First-principles data

With rev-vdW-DF2, we obtain for the band of the Si-O stretch of OH bonded to Si (one mode per cell) at the reacting site after the step O-SiMe3* + GaMe3 → O-GaMe2* + SiMe4 (earlier: SiMe3(NMe2) binds at O-H and loses NMe2 as HNMe2) on SiO2(101) (α-cristobalite, 4.9 single silanols/nm²) (1.6 nm² supercell) (remark: not checked against measurements; the product may have lower forms) an IR intensity per cell from the dynamic dipole normal to the surface of 49 km/mol.

With r2SCAN on HSE06 geometries, we obtain for F on O's site next to interstitial H in HfO2 (Pca21) (charge -1, spin 1/2, on the O site with 3 Hf at a mean 2.10 Å, about C1 symmetry, nucleus: Hf with 7 O at 2.03 to 2.26 Å, 5.88 Å from the atom with the most spin) (remark: hardly checked against measurements for such a metal; this charge is never the stable one; the electron may be partly the host's own; the orbital term is left out, and may be large; the isotropic part lacks core polarization) an isotropic hyperfine coupling constant of ¹⁷⁷Hf of 23.0 MHz and a dipolar ¹⁷⁷Hf hyperfine coupling constant T (A∥ = a_iso + 2T) of 0.41 MHz.

Calculations on the loss of one O atom from adsorbed MoO2I2 to the Mo(321) surface, leaving MoOI2* and O*, at a silicon precoverage of 5.4 atoms per nm² (1.11 nm² surface supercell) with r2SCAN+rVV10//rev-vdW-DF2 (remark: the same calculation in rev-vdW-DF2 missed its lab check on clean surfaces' barriers) yield an E_TS − E(gas-phase reactant) of -4.57 eV and a ΔE_TS relative to the clean surface (gas-phase reference for both) of 3.06 eV.

Calculations on the Cl_C-F_i associate in 4H-silicon carbide (at the h site of C, total magnetic moment 0 μ_B for q = 0 and 1 μ_B for q = -1, metastable configuration for q = 0) with HISS (remark: a lower electronic state was found; such values missed their lab check) yield an emission bandwidth at 0 K for hole capture by a center of charge -1 of 0.41 eV.